{"formula": "clean Ru(0001)", "case": "tetrakis(dimethylamido)hafnium adsorbed on a full inhibitor layer of trichloro(propyl)silane (bound by Si(nPr)Cl3 → SiC3H7Cl* + 2 Cl*; 1.3 per nm²), lateral cell area: 1.57 nm²", "xc": "optB88-vdW//r2SCAN+rVV10", "remark": "not checked against measurements; the inhibitors move aside, over an unknown barrier", "molecular adsorption energy, E(surface + molecule) − E(surface) − E(molecule) [eV]": -1.60}
{"formula": "SiO2 on Si(110) (model 2)", "case": "Si atom (bonded to 3 O at 1.61 to 1.62 Å and 1 Si at 2.29 Å; 0.5 Å into the Si from the interface) in a stack", "xc": "PBEsol ΔSCF on HSE06 geometries", "remark": "atoms' shifts narrowly missed their lab check; one small model of the interface; the frozen core made Si's shifts 12% too large in test molecules", "ΔBE(Si 2p) vs. the mean in the Si interior [eV]": 1.90, "initial-state shift ΔE_B of the Si 2p level relative to its mean in the interior of the silicon [eV]": 0.74, "total minus initial-state Si 2p core-level shift (both relative to the mean line inside the Si) [eV]": 1.16}
{"formula": "amorphous InGaZnO_x (In/Ga/Zn molar ratio 4/1/1)", "case": "O atom (bonded to 3 In; 3.66 Å from the defect) at an O vacancy (charge +2; the missing O was bonded to 4 In; nearest metals In at 2.2 Å, In at 2.2 Å, In at 2.7 Å, In at 3.4 Å and In at 3.7 Å)", "xc": "LAK on r2SCAN geometries", "remark": "such values missed their lab check; a learned potential made the glass; includes a lasting rearrangement of the glass", "oxygen-17 quadrupolar coupling C_Q [MHz]": 4.05}
{"formula": "substrate-free ZrO2 film 8 cation layers thick, cut parallel to the (011) plane of the antipolar Pbca crystal", "case": "3 adsorbed H2O per face per 74 Å² surface unit cell, indices based on a 10.1 × 5.3 × 5.1 Å unit cell", "xc": "one-shot HSE06 on r2SCAN+rVV10 orbitals and geometries", "remark": "not checked against measurements; sensitive to the arrangement of H; the k-mesh can miss a band edge", "electron affinity χ referenced to the bulk CBM on the side with the higher vacuum level [eV]": 1.96, "χ (bulk CBM, lower-E_vac side) [eV]": 1.93}
{"formula": "rutile SnO2", "sg": "P42/mnm, #136", "case": "interstitial N atom (N_i)", "xc": "r2SCAN", "Bader charge on N for defect charge state q = +3 [e]": 0.52, "Bader charge on N for defect charge state q = +2 [e]": 0.19, "Bader charge on N for defect charge state q = +1 [e]": -0.14, "Bader charge on N for defect charge state q = 0 [e]": -0.51}
{"formula": "aqueous species Zn(C2H8N2)(OH)(H2O)2⁺", "case": "distorted trigonal bipyramidal, singlet, ligand bound by 2 amine N; ligand, in any protonation state: ethylenediamine", "xc": "B3LYP-D4/C-PCM with no outer waters", "oxygen–hydrogen bond length for the most positive hydrogen [angstrom]": 0.971, "zero-point vibrational energy (ZPVE) [kJ mol⁻¹]": 459.0, "coordination number of Zn": 5}
{"formula": "C segregant at the Ti-terminated Ir(111)/TiN(111) coincidence interface", "case": "1 solute per 1.02 nm², 16:13 surface unit cell match, twist angle 13.9°, TiN strain 0.8% and 0.8%", "xc": "PBEsol", "remark": "the same calculation in r2SCAN missed its lab check; an idealized interface, with no sites tried inside the TiN; the conductor would break within itself first", "Rice-Wang embrittlement energy per solute atom, signed negative for embrittlers and positive for cohesion enhancers, solute ending up on the TiN fracture surface [eV]": -0.17}
{"formula": "dissociation of adsorbed C2H5 into C2H4* and H* on Si-terminated NiSi2(111)", "xc": "rev-vdW-DF2", "remark": "not checked against measurements", "reaction energy at infinite separation of the adsorbed species [eV]": 0.57}
{"formula": "Si–O hydrolysis (cluster: SiF3-OSiF3, model for: SiO2, reagent and solvent: water)", "case": "+3 explicit H2O, pure H2O, associative", "xc": "ωB97M-V/C-PCM//B3LYP-D4", "remark": "this method missed its lab check; in ωB97M-V/SMD it lies below a neighboring minimum, so is no barrier from that side", "ΔG of TS2 vs. separated reactants (H transfer, 25 °C) [kJ mol⁻¹]": 2.3}
{"formula": "methylated amorphous SiO2 with 2.8 × 10¹⁴ Si-CH3/cm² and 1.4 × 10¹⁴ OH/cm² (SiOCH model)", "case": "reaction [C4H12NSi]* + Ru(acac)2(CO)2 → [C4H12NSi]Ru(acac)2(CO)* + CO (Ru(acac)2(CO)2 = bis(acetylacetonato)dicarbonylruthenium) at a full inhibitor layer of bis(dimethylamino)dimethylsilane (bound by SiMe2(NMe2)2 + H* → SiC4H12N* + C2H7N; 0.7 per nm²), lateral cell area: 1.45 nm²", "xc": "r2SCAN+rVV10", "remark": "one patch of a glass that a learned potential made; the slab may have a lower form", "r‡(Ru–N) for the reacting atoms [angstrom]": 2.20, "r‡(Ru–C) for the reacting atoms [angstrom]": 2.57}
{"formula": "Ge(100)-(2×1) with the dangling bond of each dimer atom saturated by H", "case": "band of the rock of CH3 bonded to C (mixed with the skeletal bend at N bonded to two C and Hf; skeletal bend at Hf bonded to Ge and three N; the 4th highest in wavenumber of 4 such; 2 modes per cell) at the reacting site after the step Ge-H* + Hf(NEtMe)4 → Ge-Hf(NEtMe)3* + HNEtMe, lateral cell size 1.3 nm²", "xc": "r2SCAN+rVV10", "remark": "the product may have lower forms", "intensity-weighted band center in the harmonic approximation [cm^-1]": 449, "harmonic frequency ω of the deuterated analog (D for H) [cm^-1]": 396}
{"formula": "*CH3CH → *CH3C + *H on the N/Ti-terminated TiN(100) facet", "xc": "harmonic transition-state theory on optB88-vdW//rev-vdW-DF2", "remark": "the same calculation in rev-vdW-DF2 missed its lab check on barriers", "log10 of the forward rate coefficient in s⁻¹ at 200 °C": 4.1, "log10 of the forward rate coefficient in s⁻¹ at 300 °C": 5.7, "log10 of the forward rate coefficient in s⁻¹ at 400 °C": 6.9, "log10 of the backward rate constant in site⁻¹ s⁻¹ at 300 °C and unit coverages": 10.4}